{"compound": "W2VReS8", "space_group": "Imm2", "method": "rVV10", "computed band gap [eV]": 0.46}
{"compound": "Ca2AgO6I", "space_group": "R3", "method": "PBEsol", "lattice constant a [Å]": 5.731, "lattice constant c [Å]": 15.16}
{"compound": "Zn4SSe3", "space_group": "Cm", "system": "(010) surface, 3.9 Å film", "method": "HSE06", "surface energy [J/m2]": 0.29}
{"compound": "LiFeO₃ (lithium iron oxide)", "space_group": "No. 1", "system": "neutral point defect V_Fe (site 2 of 2), calculated in a cell of 30 atoms", "method": "HISS", "remark": "not the ground state; doubtful", "computed widest gap near the Fermi level [eV]": 2.534, "computed gap between filled and empty levels [eV]": 2.534, "net spin moment of the cell [μB]": 10, "largest spin moment on one atom [μB]": 2.696}
{"compound": "MgRu₂Ge₂ (magnesium ruthenium germanide)", "space_group": "No. 139", "system": "(1 0 0) face, 6.3 Å slab", "method": "r²SCAN+SOC", "remark": "doubtful: it includes the strain energy of another functional's geometry", "surface energy [J/m2]": 1.80}
{"compound": "Ca2MgCu3Sn4", "space_group": "C222", "method": "HISS", "density of states within about 0.4 eV of the Fermi level [states/eV per atom]": 0.300}
{"compound": "Ga4AlP4Sb", "space_group": "Cm", "system": "(010) surface, 3.9 Å film", "method": "r2SCAN", "ionization potential [eV]": 5.68}
{"compound": "Mn₃PtN (manganese platinum nitride)", "space_group": "No. 115", "system": "neutral point defect Pt_Mn (site 2 of 2), calculated in a cell of 40 atoms", "method": "r2SCAN", "mean outward shift of the defect site's first shell of neighbours [Å]": 0.082, "largest shift of a host atom [Å]": 0.082}
{"compound": "Pb4SnS5", "space_group": "C2/m", "system": "As substituting for S (next to 5 Pb and 1 Sn), 1 in 15", "method": "HSE06", "computed gap between filled and empty levels [eV]": 0.000}
{"compound": "Cs₂LiDyBr₆ (cesium lithium dysprosium bromide)", "space_group": "No. 123", "method": "PET-OMat-S (machine-learned potential)", "shear modulus (Hill average) [GPa]": 8.94, "Young's modulus (Hill average) [GPa]": 22.43, "elastic constant C11 [GPa]": 24.06, "elastic constant C12 [GPa]": 6.53, "elastic constant C13 [GPa]": 9.96, "elastic constant C33 [GPa]": 42.68}
{"compound": "LiLuSTe", "space_group": "P3m1", "system": "(11-20) surface, 8.2 Å film", "method": "LDA", "electron affinity [eV]": 3.35}
{"compound": "SrCuZnGe₂ (strontium copper zinc germanide)", "space_group": "No. 129", "system": "(1 0 0) face, 8.6 Å slab", "method": "LDA", "remark": "doubtful: it includes the strain energy of another functional's geometry", "surface energy [J/m2]": 1.16}